DFT results

## UAsTe (P4/nmm)
DFT-LDA results
mean density of states in a window of roughly ±0.2 eV centred on E_F: 2.792 states/eV per atom
spin polarization near the Fermi level: 85.88 %
highest spin moment of any atom: 1.999 μB
measured: UAsTe (UGeTe type, I4/mmm): ordered moment = 1.6 μB (for U)

## cubic perovskite BaNbO3 (Pm-3m), at 12 GPa
hybrid DFT (HSE06) results
mean density of states in a window of roughly ±0.2 eV centred on E_F: 0.164 states/eV per atom

## AlSmH6 (R-3m)
WC results
mean density of states in a window of roughly ±0.2 eV centred on E_F: 0.606 states/eV per atom
spin polarization near the Fermi level: 100 %
highest spin moment of any atom: 5.223 μB

## Cu3Pt (Pm-3m), uniaxial strain ∥ [110]: -3%
r2SCAN-L results
mean density of states in a window of roughly ±0.2 eV centred on E_F: 0.423 states/eV per atom

## CoWTi4 (Cmmm)
DFT (r2SCAN) results
mean density of states in a window of roughly ±0.2 eV centred on E_F: 1.430 states/eV per atom
Hill-averaged shear modulus G_H: 48.29 GPa
modulus of elasticity (Hill average): 130.8 GPa
Hill-averaged Poisson ratio: 0.354
polycrystalline longitudinal sound velocity: 5.223 km/s
S-wave velocity of the polycrystalline material: 2.480 km/s

## Cr2Rh3 (I4/mmm), +2.25% shear strain between [110] and [001]
TPSS results
mean density of states in a window of roughly ±0.2 eV centred on E_F: 0.982 states/eV per atom

## AlPtPdHf (F-43m)
HISS results
mean density of states in a window of roughly ±0.2 eV centred on E_F: 0.386 states/eV per atom
mean magnitude of the group velocity on the Fermi surface: 6.463 10⁵ m/s

## GaCo2Fe (Fm-3m), under biaxial strain of -1.6% in the (001) plane
DFT (r2SCAN) results
mean density of states in a window of roughly ±0.2 eV centred on E_F: 0.367 states/eV per atom
mean magnitude of the group velocity on the Fermi surface: 5.143 10⁵ m/s
spin polarization near the Fermi level: -0.10 %
highest spin moment of any atom: 2.903 μB
strain-induced change in total energy: 4.733 meV atom⁻¹
average in-plane stress (tensile positive): -3.961 GPa

## Ni2Mn3Cr (Amm2)
SCAN results
mean density of states in a window of roughly ±0.2 eV centred on E_F: 1.233 states/eV per atom

## In3Pd2 (P-3m1), under biaxial strain of +2.4% in the (0001) plane
DFT-LDA results
mean density of states in a window of roughly ±0.2 eV centred on E_F: 0.323 states/eV per atom

## SnTi4C2Se (P-6m2), under 20 GPa
LDA (VWN) results
mean density of states in a window of roughly ±0.2 eV centred on E_F: 0.391 states/eV per atom

## PdAu2Co (P4/mmm)
TASK results
mean density of states in a window of roughly ±0.2 eV centred on E_F: 0.524 states/eV per atom
mean magnitude of the group velocity on the Fermi surface: 4.633 10⁵ m/s
spin polarization near the Fermi level: -40.44 %
highest spin moment of any atom: 2.164 μB

## manganese aluminum (MnAl) (Pm-3m), +1% (110) biaxial strain, out-of-plane dimension fixed
hybrid DFT (HSE06) results
mean density of states in a window of roughly ±0.2 eV centred on E_F: 0.306 states/eV per atom
spin polarization near the Fermi level: -48.46 %
highest spin moment of any atom: 3.802 μB
measured: unstrained MnAl (τ, P4/mmm): ordered moment = 1.94 μB (for Mn)

## VSe (P63/mmc), +2.4% uniaxial strain along [1-100], other dimensions held
DFT (PBEsol) results
remark: not the ground state
mean density of states in a window of roughly ±0.2 eV centred on E_F: 0.904 states/eV per atom
mean magnitude of the group velocity on the Fermi surface: 2.207 10⁵ m/s
spin polarization near the Fermi level: 51.11 %
highest spin moment of any atom: 1.810 μB
strain-induced change in total energy: 2.973 meV atom⁻¹
stress along the uniaxial loading direction (positive for tension): 2.765 GPa

## Hf2Rh2Zn (Immm)
vdW-DF-cx results
mean density of states in a window of roughly ±0.2 eV centred on E_F: 0.721 states/eV per atom

## Al2Ni4NbSc (P-6m2)
TM results
mean density of states in a window of roughly ±0.2 eV centred on E_F: 0.773 states/eV per atom

## Mo4W2Nb (C2/m), uniaxial strain ∥ [001]: -1.6%
DFT (PBEsol) results
mean density of states in a window of roughly ±0.2 eV centred on E_F: 0.489 states/eV per atom
stress along the uniaxial loading direction (positive for tension): -5.288 GPa

## niobium diselenide (NbSe2) (P4_2/mnm)
TASK results
mean density of states in a window of roughly ±0.2 eV centred on E_F: 0.510 states/eV per atom

## Ti2HfTe6 (P-31m)
rev-vdW-DF2 results
remark: doubtful: the average over energy may be far from the value at the Fermi level itself, and can even change the other way
mean density of states in a window of roughly ±0.2 eV centred on E_F: 0.479 states/eV per atom

## diplatinum silicide (Pt2Si) (P6_3/mmc)
DFT (PBEsol) results
mean density of states in a window of roughly ±0.2 eV centred on E_F: 0.418 states/eV per atom

## Al3Zn3Zr2 (Pmmm), under biaxial strain of +1.5% in the (100) plane
GAM results
mean density of states in a window of roughly ±0.2 eV centred on E_F: 0.319 states/eV per atom
strain-induced change in total energy: 4.533 meV atom⁻¹
average in-plane stress (tensile positive): 3.090 GPa

## Ni5Ir4 (I4/mmm)
DFT (PBEsol) results
mean density of states in a window of roughly ±0.2 eV centred on E_F: 1.573 states/eV per atom
spin polarization near the Fermi level: -11.02 %
highest spin moment of any atom: 0.326 μB

## SnHf2 (I4/mcm)
DFT-LDA results
remark: doubtful
mean density of states in a window of roughly ±0.2 eV centred on E_F: 0.365 states/eV per atom

## Al4Pd5Mg (P4/mmm), under biaxial strain of -1% in the (100) plane
hybrid DFT (HSE06) results
mean density of states in a window of roughly ±0.2 eV centred on E_F: 0.266 states/eV per atom